{"formula": "ScAg4 on AlGaN2(0001)", "xc": "r²SCAN", "interface energy [J/m²]": 0.39}
{"formula": "yttrium monotelluride/β-Ga2O3(-201)", "xc": "r²SCAN", "interface energy [J/m²]": -3.30}
{"formula": "Hf2Ni/germanium(111)", "xc": "r²SCAN", "interface energy [J/m²]": -0.12}
{"formula": "NiSi2 on Si(001), with segregated S", "xc": "r²SCAN", "interface energy [J/m²]": 0.75}
{"formula": "Pd5B2/InAlP2(001)", "xc": "r²SCAN", "interface energy [J/m²]": 0.60}
{"formula": "titanium disilicide/silicon(001), with Li segregation", "xc": "r²SCAN", "interface energy [J/m²]": 1.42}
{"formula": "hafnium monosilicide/silicon(001), with Bi segregation", "xc": "r²SCAN", "interface energy [J/m²]": 1.97}
{"formula": "ZrH on BeTe(001)", "xc": "r²SCAN", "interface energy [J/m²]": 0.09}
{"formula": "TiRh3/4H-SiC(0001)", "xc": "r²SCAN", "interface energy [J/m²]": 0.65}
{"formula": "Zn on O-terminated diamond(111)", "xc": "r²SCAN", "interface energy [J/m²]": -2.66}
{"formula": "YCu2/zinc oxide (10-10)", "xc": "r²SCAN", "interface energy [J/m²]": -1.46}
{"formula": "Hf5Si3/4H-SiC(0001)", "xc": "r²SCAN", "interface energy [J/m²]": 1.75}
{"formula": "Sc3RuC4 on CdTe(001)", "xc": "r²SCAN", "interface energy [J/m²]": -0.33}
{"formula": "vanadium aluminum carbide/aluminum phosphide (110)", "xc": "r²SCAN", "interface energy [J/m²]": 0.92}
{"formula": "CoSi2 on Si(110), with segregated Sc", "xc": "r²SCAN", "interface energy [J/m²]": 0.58}
{"formula": "titanium monoantimonide/O-terminated diamond(111)", "xc": "r²SCAN", "interface energy [J/m²]": -6.32}